Calculated properties

Crystal; Space group; Case; Theory; Remark; Result
Pt3CdAg; P2/m; -; optB88-vdW; -; formation energy -0.14 eV per atom
Cu2InAlSeS3; P1; -; DFT (r2SCAN); -; formation energy -0.78 eV per atom
Lu4Pd3PtBi4; P-43m; -; DFT-PBEsol; -; bulk modulus 95 GPa
Fe2Rh6Al3Ga; I4mm; -; DFT-PBEsol; -; magnetic moment 0.69 μB per atom
W4Pd; Fmmm; -; PET-OMat-S (machine-learned potential); -; formation energy 0.06 eV per atom
RhAsS; P213; -; DD-r²SCANH; -; theoretical smallest direct gap 2.139 eV
Au2Al2S2TeSe; P1; -; DFT-PBEsol; -; volume 23.2 Å³ per atom
ordered In0.6Al0.4Sb; R3m; -; PET-OMat-S (machine-learned potential); -; volume 33.9 Å³ per atom
Sc3Pd2Ni; P4/mmm; -; MACE-MPA-0 (machine-learned potential); -; volume 17.4 Å³ per atom
TiRuIrSn; I-4m2; -; DFT-PBEsol; -; "density of states within about 0.2 eV of the Fermi level 0.311 states/eV per atom; mean Fermi velocity 5.951 10⁵ m/s; shear modulus (Hill average) 98.23 GPa; Young's modulus (Hill average) 258.1 GPa; elastic constant C11 327.8 GPa; elastic constant C12 182.8 GPa"
Fe7Pd; Im-3m; -; HSEsol; -; magnetic moment 2.59 μB per atom
ordered In0.5Ga0.5Sb; R3m; -; r²SCAN+SOC; -; formation energy -0.22 eV per atom
InSbSTe2; C2/m; -; r²SCAN+D3(BJ); doubtful; hole mass (harmonic mean over directions) 0.613 m_e
ordered Cd0.75Zn0.25Se; Amm2; -; hybrid DFT (HSE06); -; longest distance from Se to its first shell of neighbours 2.675 Å
ordered Cs2S0.5Se0.5; R-3m; -; DFT (r2SCAN); -; "lowest optical phonon at the zone centre (negative if imaginary) 33.32 cm⁻¹; mean lattice thermal conductivity at 300 K 1.042 W/(m K); lattice thermal conductivity across the c axis at 300 K 1.026 W/(m K); lattice thermal conductivity along the c axis at 300 K 1.076 W/(m K); mean lattice thermal conductivity at 300 K with a single isotope of each element 1.043 W/(m K)"
Ce2Fe3CoP4; C222; -; DFT-PBEsol; -; "density 7.320 g/cm³; mean distance to the nearest neighbour 2.338 Å; lattice constant a 5.277 Å; lattice constant b 10.27 Å; lattice constant c 5.277 Å; mean distance from Fe to its 4 nearest neighbours 2.175 Å"
AuAgCl6; R-3; ε_biax = -1% in the (0001) plane; DFT (LDA); -; "energy relative to the unstrained cell 0.700 meV/atom; mean in-plane stress, positive in tension -0.544 GPa"
Cu2MnSbS4; I-42m; -; rMS-RPBEl; -; formation energy -0.22 eV per atom
ZrHf2Se4Te2; P3m1; -; r²SCAN+D3(BJ); -; lowest optical phonon at the zone centre (negative if imaginary) 17.34 cm⁻¹
Hf3NbC2Si2; P3m1; -; DFT (r2SCAN); -; phonon-limited resistivity at 300 K 46.4 μΩ cm
MgLiCuZn; F-43m; -; DFT (LDA); -; "density of states within about 0.2 eV of the Fermi level 0.298 states/eV per atom; mean Fermi velocity 10.91 10⁵ m/s"
La6As2Se3S; C2; on the lattice of La6P2Se3S; DFT (r2SCAN); -; lowest optical phonon at the zone centre (negative if imaginary) 80.17 cm⁻¹
MgAg2SiS4; P-42m; -; hybrid DFT (HSE06); -; theoretical smallest direct gap 2.746 eV
Pd7Zn; Fm-3m; -; DFT-PBEsol; -; formation energy -0.17 eV per atom
MgPtPdSn; F-43m; on the lattice of MgPtPdAl; DFT (LDA); -; "density of states within about 0.2 eV of the Fermi level 0.314 states/eV per atom; mean Fermi velocity 10.28 10⁵ m/s"
half-Heusler TaIrSn; -; -; DFT (r2SCAN); -; volume 19.8 Å³ per atom
AuGaSe2; I-42d; in the unit cell of AgGaSe2; PET-MAD-S 1.6 (machine-learned potential); without LO-TO splitting; highest zone-center phonon 226 cm⁻¹
ordered In0.4Al0.6P; R-3m; -; DFT (LDA); doubtful: it includes the strain energy of another functional's geometry; formation energy -0.23 eV per atom
Zr2Si; I4/mcm; under biaxial strain of +1.6% in the (001) plane, other dimensions fixed; DFT-PBEsol; -; "density of states within about 0.2 eV of the Fermi level 0.500 states/eV per atom; energy relative to the unstrained cell 9.154 meV/atom; mean in-plane stress, positive in tension 4.766 GPa"
cinnabar-type CdTe; -; under biaxial strain of +2.4% in the (10-10) plane, other dimensions fixed; DFT-PBEsol; -; "energy relative to the unstrained cell 11.09 meV/atom; mean in-plane stress, positive in tension 2.300 GPa"
LiHg2BSe4; I-4; +3% biaxial strain in the (001) plane; PBE0; -; "theoretical smallest direct gap 1.986 eV; energy relative to the unstrained cell 8.698 meV/atom; mean in-plane stress, positive in tension 1.951 GPa"
Rb2Li2ThO4; C2/m; -; mBEEF; doubtful: it includes the strain energy of another functional's geometry; formation energy -2.52 eV per atom